Calculated properties

formula & symmetry & case & functional & remark & nearest-neighbour distance dNN of In (neighbour: O), charge +1 [angstrom] & magnitude of the In displacement from its lattice site for defect charge +1 [angstrom] & nearest-neighbour distance dNN of In (neighbour: O), charge 0 [angstrom] & magnitude of the In displacement from its lattice site for defect charge 0 [angstrom] \\
\hline
alpha-tin monoxide & P4/nmm, no. 129 & In_Sn defect & DD-RSH-CAM & this charge state isn't settled & 2.27 & 0.08 & 2.31 & 0.10 \\